Computed values

## Co$_{2}$Pd [P-3m1], -1.5% strain applied along the [0001] axis
PET-OMat-S (machine-learned potential) results
volume: 12.5 A^3/atom